First-principles data

At the DFT-LDA level, WSSe bilayer at 50% of the way from AbA BcB to AbA CaC stacking, upper layer S-W-Se and lower layer Se-W-S (bottom to top) (biaxially strained by -2%, stacking written from the bottom layer up, anion sites capitalized) (remark: not checked against measurements) shows a total energy referenced to the AbA BcB-stacked structure of 17.87 meV per unit cell and a vertical separation between the closest atomic planes of neighboring layers of 3.064 Å.